First-principles data

According to r²SCAN, the Bi$_2$NiAu(10$\bar{1}$0) surface (space group No. 164) (7.5 Å film) has a surface energy of 0.51 J/m².